Simulation summary

Task: estimate the DFT (r2SCAN) result for Cd_Zn (site 4 of 6) in Zn3S2Se (Pm, no. 6) (1-in-12 replacement).
Answer: cell parameter a 6.758 angstrom, cell parameter along the b axis 3.905 angstrom, unit-cell edge length c 9.567 angstrom, average bond length at the dopant site (4 nearest neighbors) 2.512 angstrom and ΔV/V (per-atom volumes) 2.234 %

Task: estimate the DFT (r2SCAN) result for Br_Cl in ThTlTe2Cl (P-1, no. 2) (1-in-6 replacement).
Answer: cell parameter a 4.527 angstrom, cell parameter along the b axis 9.359 angstrom, unit-cell edge length c 9.655 angstrom, mean separation between the doped site and its nearest neighbour (NN) 2.785 angstrom and ΔV/V (per-atom volumes) 0.566 %

Q: What does DFT (r2SCAN) give for Pt2CuAl3 (P4/mmm, no. 123)?
A: The cell parameter a is 3.110 angstrom, the unit-cell edge length c is 8.654 angstrom, the theoretical density is 10.61 g/cm^3, the average nearest-neighbor distance is 2.621 angstrom and the mean Cu–neighbor distance (8 nearest neighbors) is 2.602 angstrom.

Q: What does DFT (r2SCAN) give for As_S (site 5 of 6) in Cd2ZnS3 (Cm, no. 8) (1-in-18 replacement)?
A: The cell parameter a is 15.08 angstrom, the cell parameter along the b axis is 4.055 angstrom, the unit-cell edge length c is 9.566 angstrom, the average bond length at the dopant site (4 nearest neighbors) is 2.510 angstrom and the ΔV/V (per-atom volumes) is 0.828 %.

Q: What does DFT (r2SCAN) give for Ga_Sc (site 2 of 3) in ordered YSc1.5Al0.5N3 (C2, no. 5) (1-in-9 replacement)?
A: The cell parameter a is 5.586 angstrom, the cell parameter along the b axis is 9.812 angstrom, the unit-cell edge length c is 5.577 angstrom, the average bond length at the dopant site (6 nearest neighbors) is 2.352 angstrom and the ΔV/V (per-atom volumes) is -0.289 %.

Q: What does DFT (r2SCAN) give for Al substituting for Ni in NbNi2 (Fd-3m) (1 in 16)?
A: The cell parameter a is 6.756 angstrom, the average bond length at the dopant site (6 nearest neighbors) is 2.383 angstrom and the ΔV/V (per-atom volumes) is 1.053 %.

Q: What does DFT (r2SCAN) give for Hf5SnSb2 (I4/mcm, no. 140)?
A: The cell parameter a is 11.02 angstrom, the unit-cell edge length c is 5.667 angstrom, the theoretical density is 12.11 g/cm^3, the average nearest-neighbor distance is 2.897 angstrom and the separation of the closest pair of atoms is 2.833 angstrom.

Q: What does DFT (r2SCAN) give for Nb5Ru (P4/mmm, no. 123)?
A: The cell parameter a is 3.241 angstrom, the unit-cell edge length c is 9.819 angstrom, the theoretical density is 9.107 g/cm^3, the average nearest-neighbor distance is 2.804 angstrom and the separation of the closest pair of atoms is 2.778 angstrom.